Computed values

Crystal  Space group  Method  Result
Ca2CoIrN2  Pmmm  r2SCAN + SOC  magneto-crystalline anisotropy energy density K_MCA 0.71 MJ/m³; E_MCA 0.42 meV per magnetic atom
MgMnZn6  Pmm2  r2SCAN + SOC  magneto-crystalline anisotropy energy density K_MCA 0.063 MJ/m³; E_MCA 0.046 meV per magnetic atom
CuNi3  I4/mmm  r2SCAN + SOC  magneto-crystalline anisotropy energy density K_MCA -0.54 MJ/m³; E_MCA -0.048 meV per magnetic atom
Al2S4V  C2/m  r2SCAN + SOC  magneto-crystalline anisotropy energy density K_MCA 0.0079 MJ/m³; E_MCA 0.0059 meV per magnetic atom
Se8SnTi4  R-3m  r2SCAN + SOC  magneto-crystalline anisotropy energy density K_MCA -0.087 MJ/m³; E_MCA -0.043 meV per magnetic atom
MnNbSi  Pnma  r2SCAN + SOC  magneto-crystalline anisotropy energy density K_MCA 0.014 MJ/m³; E_MCA 0.0036 meV per magnetic atom
NbSe6V2  C2/m  r2SCAN + SOC  magneto-crystalline anisotropy energy density K_MCA 0.25 MJ/m³; E_MCA 0.15 meV per magnetic atom
CoCr2Ni  Pmmm  r2SCAN + SOC  magneto-crystalline anisotropy energy density K_MCA 0.33 MJ/m³; E_MCA 0.032 meV per magnetic atom; anisotropy field Ba 2.7 T; hardness parameter κ 2.09; upper limit of the energy product 19 kJ/m³
ScCoBN  P4/nmm  r2SCAN + SOC  magneto-crystalline anisotropy energy density K_MCA -0.0055 MJ/m³; E_MCA -0.0014 meV per magnetic atom
CoMnSi2  P4/mmm  r2SCAN + SOC  magneto-crystalline anisotropy energy density K_MCA 0.026 MJ/m³; E_MCA 0.0066 meV per magnetic atom
As2MnSr  P4/nmm  r2SCAN + SOC  magneto-crystalline anisotropy energy density K_MCA 0.30 MJ/m³
MnNiSi  P-62m  r2SCAN + SOC  magneto-crystalline anisotropy energy density K_MCA -0.13 MJ/m³; E_MCA -0.029 meV per magnetic atom